First-principles data

Crystal  Symmetry  System  Method  Remark  Result
aqueous half-reaction [Sn(C2O4)(OH)2(H2O)2] + 2 e⁻ ⇌ [Sn(C2O4)(OH)2]²⁻ + 2 H2O  -  ligand, in any protonation state: oxalate  DLPNO-CCSD(T)/CBS//B3LYP-D4 plus ωB97M-V/SMD solvation with no outer waters and a literature proton hydration energy  the same calculation in ωB97M-V/SMD missed its lab check; the method's mean absolute error on like measurements is 0.29 V  standard redox potential (vs. SHE) -0.22 V
gaseous Mo(NtBu)(OH)2  -  name: (tert-butylimido)dihydroxomolybdenum  binary-encounter-Bethe (BEB) theory on Hartree-Fock orbitals with an ωB97M-V threshold  not checked against measurements; Hartree-Fock's electronic state may differ from DFT's; a ground state's spin is unsure  total electron-impact ionization cross section Q$_{ion}$(50 eV) 19.2 Å²; total electron-impact ionization cross section Q$_{ion}$(70 eV) 20.7 Å²; total electron-impact ionization cross section Q$_{ion}$(100 eV) 20.5 Å²; total electron-impact ionization cross section Q$_{ion}$(200 eV) 16.7 Å²; total electron-impact ionization cross section Q$_{ion}$(500 eV) 10.0 Å²; total electron-impact ionization cross section Q$_{ion}$(1000 eV) 6.13 Å²
chlorinated m-HfO$_{2}$(-111) with 9.2 Cl/nm²  -  reaction Hf* + 4 Cl* + HCOOH(g) → Hf vacancy + HfCl3(HCOO)(g) + HCl(g) at a top Hf atom (originally bonded to 4 O and 3 Cl), 1.31 nm² slab cell  ωB97M-V//r2SCAN+rVV10  r2SCAN+rVV10 missed its lab check on which materials etch; includes the strain of a crowded layer; may include a rearrangement of the surface  overall reaction energy per removed atom 1.84 eV
amorphous SiO$_{2}$ with a surface F density of 4.1 nm⁻²  -  reaction RuO4 → RuO4* (with its Ru=O added across a bond of the surface's Si, which opens), 10 Pa gas pressure, 1.45 nm² cell  transition-state theory on rev-vdW-DF2//r2SCAN+rVV10  this method missed its lab check on sticking probabilities; a higher saddle may lie on the way; an unconfirmed saddle; one patch of a glass that a learned potential made; the slab has a lower form; with estimated vibrations  Arrhenius E$_{a}$ of the reaction from the adsorbed state at 250 °C 0.99 eV; log10 of the rate constant from the adsorbed state in s⁻¹ at 250 °C 1.6; log10 of the forward rate per site in s⁻¹ at 250 °C, ignoring the reverse reaction -6.5
the 180° domain wall on (21-30) in wurtzite Al0.250Ga0.750N  -  an IDB* with a kink every 2½ cells, whose step moves those kinks, one random arrangement of 216 sites  r2SCAN+rVV10  -  a (single domain) 3.157 Å; c-axis length of the single-domain crystal 5.130 Å
BiAuCa  F-43m  -  r2SCAN + Boltzmann transport with electron-phonon scattering  this method missed its lab check on Hall coefficients for a constant mean free path; without dispersion, so weakly bound layers or chains may lie too far apart  ordinary Hall coefficient for ω$_{cτ}$ ≪ 1 at 295 K (R$_{H}$ < 0 for electrons) -42.3 ×10⁻¹⁰ m³/C; Hall mobility limited by electron-phonon scattering at T = 295 K 120 cm²/(V s)
slab model of the orthorhombic Pca21 HfO$_{2}$ (001) surface (free-standing, 6 cation layers)  -  polar c axis, 1×2 cell, 2 OH⁻ on the P+ face and 2 H⁺ on the P− face, 2 Al_Hf + 1 V_O per 52 Å² cell, Al in the outermost cation layer of the P+ face  one-shot HSE06 on r2SCAN+rVV10 orbitals and geometries  the same calculation in r2SCAN+rVV10 missed its lab check; includes a lasting rearrangement of the host; the doped film is only metastable with the dopants in the middle  Al segregation energy with respect to the middle of the slab (negative values favor segregation) -0.591 eV per Al
interstitial F in amorphous InGaZnO4 of low density (5.24 g/cm³)  -  mean over sites, Fermi level at the conduction band minimum, against ½F2  HISS  a learned potential made the glass; not checked against measurements  energy of formation for charge state -1 -3.83 eV
IrAl  Pm-3m  randomly placed interstitial H atoms, 6.1 per 100 lattice sites  LDA on PBEsol geometries  a cell changed shape, which a film might not allow; not fully relaxed  Fermi-level DOS per atom 0.28 states/(eV atom)
gas-phase ion-pair formation e⁻ + SiMe3(StBu) → SiMe2(StBu)⁺ + CH3⁻ + e⁻  -  -  B2GP-PLYP-D3(BJ)//ωB97X-D3(BJ)  not checked against measurements  thermochemical onset at 0 K 9.55 eV
amorphous Al2O3 with 7.2 OH per nm²  -  reaction O-H* + AlMe2(OiPr) → O-AlMe(OiPr)* + CH4 (AlMe2(OiPr) = isopropoxodimethylaluminium) at a full inhibitor layer of acetylacetone (enol) (bound by Hacac + OH* → C5H7O2* + H2O; 3.6 per nm²), less one molecule per cell,, 1.11 nm² cell, gas at 10 Pa  transition-state theory on rev-vdW-DF2//r2SCAN+rVV10  not checked against measurements; one patch of a glass that a learned potential made; the slab has a lower form; with estimated vibrations  log10 of the net turnover frequency in s⁻¹ at 150 °C, neglecting competing reactions -1.6; log10 of the net turnover frequency in s⁻¹ at 250 °C, neglecting competing reactions -1.8; log10 of the net turnover frequency in s⁻¹ at 350 °C, neglecting competing reactions -1.9
bare Ru(0001) slab  -  reaction RuO4 → RuO3* + O* at a full inhibitor layer of isopropanol (bound by iPrOH → C3H7O* + ½ H2; 3.8 per nm²), less one molecule per cell,, in-plane cell area 1.57 nm²  r2SCAN+rVV10  not checked against measurements  adsorbed-product state energy with respect to the isolated reactants -5.58 eV